At the r2SCAN on r2SCAN+rVV10 geometries level, intact adsorbed NMe3 on bare Rh(111) (coverage 1.01 per nm²) shows a work function of the adsorbate-covered surface of 3.92 eV.